{"compound": "sinoite (disilicon dinitride oxide)", "system": "cobalt substituting for silicon, -1 charge state, S = 2, near-C1 symmetry", "method": "HSE06", "net spin on all the Co atoms [electrons]": 3.08, "net spin on all the N atoms [electrons]": 0.63, "net spin on all the O atoms [electrons]": 0.20, "net spin on all the Si atoms [electrons]": 0.09}
{"compound": "hafnon (hafnium orthosilicate)", "system": "cobalt substituting for hafnium, -3 charge state, total spin 1, close to C2v", "method": "r2SCAN on HSE06 geometries", "net spin on all the Co atoms [electrons]": 1.99, "net spin on all the Hf atoms [electrons]": -0.04, "net spin on all the O atoms [electrons]": 0.07, "net spin on all the Si atoms [electrons]": -0.01}
{"compound": "zinc-blende SiGe", "system": "cobalt substituting for silicon, chemically ordered alloy, defect charge -2, total spin 3/2, approximate point group Td", "method": "PBEsol on HSE06 geometries", "net spin on all the Co atoms [electrons]": 1.76, "net spin on all the Ge atoms [electrons]": 0.67, "net spin on all the Si atoms [electrons]": 0.57}
{"compound": "rutile TiO2", "space_group": "P42/mnm", "system": "Co on Ti's site, charge -2, spin 3/2, about D2h symmetry", "method": "HSE06", "net spin on all the Co atoms [electrons]": 2.72, "net spin on all the O atoms [electrons]": 0.20, "net spin on all the Ti atoms [electrons]": 0.08}
{"compound": "cubic yttrium(III) oxide", "system": "cobalt substituting for yttrium, charge state -2, S = 1, Y site with 6 O neighbors at 2.28 Å on average, approximate C1 symmetry", "method": "HSE06", "net spin on all the Co atoms [electrons]": 2.13, "net spin on all the O atoms [electrons]": -0.02, "net spin on all the Y atoms [electrons]": -0.11}